Simulation summary

crystal & symmetry & case & theory & remark & isotropic HFCC for ¹³C [MHz] & ¹³C anisotropic hyperfine parameter b (A∥ = a + 2b) [MHz] & net unpaired spin inside the atomic Voronoi polyhedron [electrons] \\
\hline
4H-SiC & P63mc & Ge on Si's site next to interstitial H, 4H polytype, charge 0, spin 1/2, on the quasi-cubic site of Si, about Cs symmetry, nucleus: C with 4 Si at 1.88 to 1.90 Å, 2.3 Å from the atom with the most spin & PBEsol on HSE06 geometries & this charge is never the stable one & 14.3 & 4.40 & 0.041 \\